First-principles data

* RuCp2 adsorbed on hydroxylated monoclinic HfO2(-111), with 2.3 terminal OH, 2.3 bridging OH and 2.3 H2O per nm², coverage 0.76 per nm², intact: ωB97M-V//r2SCAN+rVV10 (remark: not checked against measurements) adsorption energy E_ads (negative = exothermic) -0.85 eV
* 4H-SiC, W interstitial, 4H polytype, charge +3, spin 1/2, about Cs symmetry, nucleus: W with 6 C at 1.98 to 2.48 Å and 5 Si at 2.25 to 2.50 Å, part of the defect and with the most spin: r2SCAN on HSE06 geometries Voronoi spin population of the atom 0.392 electrons
* gas-phase dissociative attachment (e + Mo(PF3)4 → PF3⁻ + Mo(PF3)3): r2SCAN-D4//ωB97X-D3(BJ) (remark: not checked against measurements) E_th (thermochemical, 0 K) 1.73 eV
* wurtzite AlN alloyed with Sr and Ti at 8.33% and 8.33% of the cation sites, respectively, stress-free, one quasi-random Al40Sr4Ti4N48 cell, single domain: hybrid DFT (HSE06) (remark: not checked against measurements) C11 324 GPa, C12 136 GPa, C13 114 GPa, C33 300 GPa, C44 99 GPa
* a-GaZnO (Ga:Zn = 1:2), H atom (neighbours Zn at 1.60 Å (which has 3 O), Zn at 1.64 Å (2 O); nearest O at 2.41 and 2.91 Å) at interstitial H (charge -1; as H on metal; nearest metals Zn at 1.6 Å, Zn at 1.6 Å, Zn at 2.6 Å, Zn at 2.8 Å and Zn at 3.5 Å): DFT (r2SCAN) (remark: such values missed their lab check, which had only other elements; a learned potential made the glass; usually not the lowest form at this charge; includes a lasting rearrangement of the glass) quadrupolar coupling C_Q(²H) 0.057 MHz, quadrupolar asymmetry parameter η_Q 0.88
* a-Si3N4 with 4.3 NH2/nm² and 4.3 NH/nm², (cyclopentadienyl)tris(dimethylamido)hafnium adsorbed on a full inhibitor layer of butyltrihydroxysilane (bound by Si(nBu)(OH)3 + NH2* → SiC4H11O3* + NH3; 3.4 per nm²), 1.16 nm² cell: transition-state theory on HSE06-D3(BJ)//r2SCAN+rVV10 (remark: not checked against measurements; one patch of a glass that a learned potential made; the slab has a lower form; with estimated vibrations) log10(k_des/s⁻¹) for molecular desorption at 150 °C 12.1
* initially bare amorphous InGaZnO4, after replacing 6.0 O per nm² by 2 Br each, 1.16 nm² cell: r2SCAN+rVV10 (remark: a rebuilt layer, which a real surface needn't reach; from a provisional projection; one patch of a glass that a learned potential made) mean pre-modification ICOHP of the unbroken back bonds to O for a lifted surface In atom that binds 3 added Br -5.23 eV, average ICOHP of the intact In–O back bonds after modification for a lifted surface In atom bonded to 3 added Br -4.52 eV
* MoO(OH)I2* fragmentation step giving MoOI2* + OH* on an Mo(321) slab: optB88-vdW//rev-vdW-DF2 (remark: the same calculation in rev-vdW-DF2 missed its lab check; a bond is so stretched that an adsorbate may be little more than its pieces; the barrier may be far too high, as the path may not begin at the reactant's lowest pose) activation energy (E_a) relative to the adsorbed reactant state 0.38 eV